Computed values

We ran PBEsol + non-self-consistent spin-orbit coupling on rescaled r2SCAN geometries on a freestanding (100) thin film (t = 1.76 nm) of Nb3Al (Pm-3n, #223) (13-atomic-layer film at 300 K, mixed Al–Nb termination at each surface, current flow along the less conducting <100> direction in the film plane) (remark: not checked against measurements; functionals differ widely on its moments) and found that its width-normalized ballistic conductance is 9.19 G₀/nm, its ballistic conductance per unit cross-sectional area is 0.409 ×10¹⁵ S/m², its ratio of ballistic conductance per cross-sectional area to that of the bulk is 0.452 and its (σ/τ)/(σ/τ)_bulk at equal constant τ is 0.277.
When a freestanding (0001) thin film (t = 1.03 nm) of Pd2Al3 (P-3m1, #164) (10 atomic planes, Al termination top and bottom, bulk-truncated d12(Al–Pd) = 1.02 Å, 300 K, I ∥ [11-20]) is calculated with DFT-r2SCAN (remark: not checked against measurements), the width-normalized ballistic conductance is 6.75 G₀/nm, the ballistic conductance per unit cross-sectional area is 0.507 ×10¹⁵ S/m², the ratio of ballistic conductance per cross-sectional area to that of the bulk is 0.942 and the (σ/τ)/(σ/τ)_bulk at equal constant τ is 0.992.
We ran RPBE on rescaled r2SCAN geometries on a free-standing 1.75 nm thick (112) film of NbP (I41md) (16 atomic layers, unlike faces with the top one Nb-terminated, 300 K, current along [1-10]) (remark: not checked against measurements; functionals differ widely on its moments) and found that its Sharvin conductance per unit width with EF shifted by -0.2 eV is 3.56 G₀/nm, its Sharvin conductance per unit width with EF shifted by -0.1 eV is 3.50 G₀/nm, its Sharvin conductance per unit width with EF shifted by +0.1 eV is 3.78 G₀/nm and its Sharvin conductance per unit width with EF shifted by +0.2 eV is 4.30 G₀/nm.
We ran PBEsol on rescaled r2SCAN geometries on a freestanding (0001) thin film (t = 0.39 nm) of Al3Ir (P63/mmc, #194) (conduction along [1-100] at 300 K, slab of 3 atomic layers cleaved to leave Al 1.32 Å above the underlying Al/Ir plane on each face) (remark: not checked against measurements; very sensitive to the Fermi level; run without spin, though it may be magnetic) and found that its width-normalized ballistic conductance is 3.45 G₀/nm, its ballistic conductance per unit cross-sectional area is 0.692 ×10¹⁵ S/m², its ratio of ballistic conductance per cross-sectional area to that of the bulk is 2.62 and its (σ/τ)/(σ/τ)_bulk at equal constant τ is 1.31.
When a freestanding (111) thin film (t = 1.04 nm) of AuAl2 (Fm-3m, #225) (9 atomic planes, Al termination top and bottom, bulk-truncated d12(Al–Au) = 0.87 Å, 300 K, I ∥ [10-1]) is calculated with DFT-r2SCAN (remark: not checked against measurements), the width-normalized ballistic conductance is 9.24 G₀/nm, the ballistic conductance per unit cross-sectional area is 0.688 ×10¹⁵ S/m², the ratio of ballistic conductance per cross-sectional area to that of the bulk is 0.966 and the (σ/τ)/(σ/τ)_bulk at equal constant τ is 0.653.
When a freestanding (110) thin film (t = 1.14 nm) of WSi2 (I4/mmm, #139) (5 atomic layers thick, top surface covered by an ordered nitrogen overlayer at 5.6 atoms nm⁻², T = 300 K, current ∥ [1-10]) is calculated with PBEsol + non-self-consistent spin-orbit coupling on rescaled r2SCAN geometries (remark: not checked against measurements), the width-normalized ballistic conductance is 6.41 G₀/nm, the ballistic conductance per unit cross-sectional area is 0.438 ×10¹⁵ S/m², the ratio of ballistic conductance per cross-sectional area to that of the bulk is 3.32, the (σ/τ)/(σ/τ)_bulk at equal constant τ is 1.35 and the ballistic conductance relative to the clean film along the same crystal direction is 1.02.
When a freestanding (10-10) thin film (t = 0.78 nm) of Cu2Al3 (P-3m1, #164) (thickness 7 atomic layers, two Al-terminated surfaces, T = 300 K, I ∥ [0001]) is calculated with RPBE on rescaled r2SCAN geometries (remark: not checked against measurements), the Sharvin conductance per unit width with EF shifted by -0.2 eV is 4.92 G₀/nm, the Sharvin conductance per unit width with EF shifted by -0.1 eV is 5.03 G₀/nm, the Sharvin conductance per unit width with EF shifted by +0.1 eV is 5.15 G₀/nm and the Sharvin conductance per unit width with EF shifted by +0.2 eV is 5.04 G₀/nm.
When a freestanding (010) thin film (t = 4.71 nm) of ZrSi2 (Cmcm, #63) (31 atomic planes, Si termination top and bottom, bulk-truncated d12(Si–Zr) = 2.14 Å, 300 K, I ∥ [001]) is calculated with DFT-r2SCAN (remark: not checked against measurements), the Sharvin conductance per unit width with EF shifted by -0.2 eV is 21.5 G₀/nm, the Sharvin conductance per unit width with EF shifted by -0.1 eV is 22.5 G₀/nm, the Sharvin conductance per unit width with EF shifted by +0.1 eV is 24.0 G₀/nm and the Sharvin conductance per unit width with EF shifted by +0.2 eV is 26.1 G₀/nm.
We ran DFT-r2SCAN on a freestanding (100) thin film (t = 1.86 nm) of ScAl (Pm-3m, #221) (thickness 11 atomic layers, two Al-terminated surfaces, T = 300 K, I ∥ [011]) (remark: not checked against measurements) and found that its width-normalized ballistic conductance is 10.1 G₀/nm, its ballistic conductance per unit cross-sectional area is 0.422 ×10¹⁵ S/m², its ratio of ballistic conductance per cross-sectional area to that of the bulk is 1.09 and its (σ/τ)/(σ/τ)_bulk at equal constant τ is 1.02.
When a free-standing 0.43 nm thick (10-11) film of NbSi2 (P6222) (11 atomic layers, both faces Si-terminated and cut 0.67 Å above the next Si layer, 300 K, current along [1-210]) is calculated with PBEsol on rescaled r2SCAN geometries (remark: not checked against measurements; the relaxation wasn't fully converged; functionals differ widely on its moments), the Sharvin conductance per unit width with EF shifted by -0.2 eV is 2.16 G₀/nm, the Sharvin conductance per unit width with EF shifted by -0.1 eV is 1.99 G₀/nm, the Sharvin conductance per unit width with EF shifted by +0.1 eV is 1.89 G₀/nm and the Sharvin conductance per unit width with EF shifted by +0.2 eV is 1.99 G₀/nm.
When a freestanding (111) thin film (t = 0.76 nm) of OsSi (Pm-3m, #221) (thickness 9 atomic layers, two Si-terminated surfaces, T = 300 K, I ∥ [1-21]) is calculated with RPBE on rescaled r2SCAN geometries (remark: not checked against measurements), the Sharvin conductance per unit width with EF shifted by -0.2 eV is 8.06 G₀/nm, the Sharvin conductance per unit width with EF shifted by -0.1 eV is 7.00 G₀/nm, the Sharvin conductance per unit width with EF shifted by +0.1 eV is 5.29 G₀/nm and the Sharvin conductance per unit width with EF shifted by +0.2 eV is 4.09 G₀/nm.